r²SCAN gives tetragonal CoN in #136 a D_calc of 5.85 g cm⁻³, an energy relative to competing phases of 243 meV/atom, an E_coh per atom of 4.52 eV atom⁻¹ and a density of states at the Fermi level of 0.45 per eV per atom.

r²SCAN predicts that weberite-type Gd3NbO7 in #63 has a D_calc of 7.48 g cm⁻³, an energy relative to competing phases of -5 meV/atom and an E_coh per atom of 7.03 eV atom⁻¹.